At the r2SCAN + Kubo-Greenwood on PBEsol geometries level, randomly placed Ar atoms on Ir sites in Ir (space group Fm-3m) (5.8 per 100 lattice sites, atoms at rest, averaged over directions) shows a ρ0 of 29.6 μΩ·cm and a residual resistivity per unit defect concentration of 5.1 μΩ cm per % of sites.